Computed values

Q: What does PBE+D3(BJ) give for WNbS4 (P-6m2, No. 187) (on the lattice of WVS4)?
A: The electronic density of states near the Fermi level (within about 0.2 eV) is 0.408 states/eV per atom.

Task: estimate the PBEsol+D3(BJ) result for Ag2CuSn (P21/m, No. 11) (remark: doubtful: the k-mesh, or the interpolation on it, may be too coarse).
Answer: electronic density of states near the Fermi level (within about 0.2 eV) 0.263 states/eV per atom

Task: estimate the PBE result for La2PtAlGe2 (Imm2, No. 44) (on the lattice of La2PtAlSi2).
Answer: electronic density of states near the Fermi level (within about 0.2 eV) 0.628 states/eV per atom

Task: estimate the PBE result for SiGe (P63/mmc, No. 194) (remark: doubtful).
Answer: electronic density of states near the Fermi level (within about 0.2 eV) 0.348 states/eV per atom